We ran r²SCAN on the (101) Sc5BSe4 surface (I4/m) (outermost layer a half layer of Sc, subsurface Se) and found that its outward relaxation of surface Sc atoms relative to the slab center is -0.51 Å. We ran r2SCAN+U on the (011) Sr7Mn4O12 surface (P21/c) (outermost layer a half layer of O, subsurface O) and found that its outward relaxation of surface O atoms relative to the slab center is -1.37 Å. We ran r²SCAN on the (001) BaIr2B2 surface (I4/mmm) (outermost layer a half layer of Ba, subsurface B) and found that its outward relaxation of surface Ba atoms relative to the slab center is -0.27 Å. When the (110) chalcopyrite BeGeN2 surface (outermost layer BeGeN2, subsurface BeGeN2) is calculated with r²SCAN, the outward relaxation of surface N atoms relative to the slab center is 0.00 Å, the outward relaxation of surface Be atoms relative to the slab center is -0.22 Å and the outward relaxation of surface Ge atoms relative to the slab center is -0.18 Å. We ran r²SCAN on the (201) Y2MgSi2 surface (P4/mbm) (outermost layer Si, subsurface Y) and found that its outward relaxation of surface Si atoms relative to the slab center is -0.05 Å. When the (101) SrCu2O3 surface (Cmmm) (outermost layer SrCu2O3, subsurface SrCu2O3) is calculated with r²SCAN, the outward relaxation of surface Sr atoms relative to the slab center is -0.07 Å and the outward relaxation of surface Cu atoms relative to the slab center is -0.21 Å. When the (100) WO3 surface (P-421m) (outermost layer a half layer of O, subsurface a half layer of O and W) is calculated with r²SCAN, the outward relaxation of surface O atoms relative to the slab center is 0.18 Å. When the (111) c-Si surface (outermost layer Si, subsurface Si) is calculated with r²SCAN, the outward relaxation of surface Si atoms relative to the slab center is -0.15 Å. We ran r2SCAN+rVV10 on the (010) Ba8IrO2 surface (C2/m) (outermost layer 2 Ba, subsurface Ba4IrO2) and found that its outward relaxation of surface Ba atoms relative to the slab center is 0.08 Å. When the (001) tetragonal In2S3 surface (outermost layer 2 S, subsurface 2 In, 2 S and In) is calculated with r²SCAN, the outward relaxation of surface S atoms relative to the slab center is 0.16 Å. When the (11-22) surface of Ba3Ga2ZrO8 (P-3m1) (ending in Ga over BaO) is calculated with r²SCAN, the outward relaxation of surface Ga atoms relative to the slab center is -0.69 Å. When the (001) Cr3C2 surface (Cmcm) (outermost layer a half layer of CrC, subsurface Cr) is calculated with r²SCAN, the outward relaxation of surface Cr atoms relative to the slab center is -0.05 Å and the outward relaxation of surface C atoms relative to the slab center is -0.30 Å.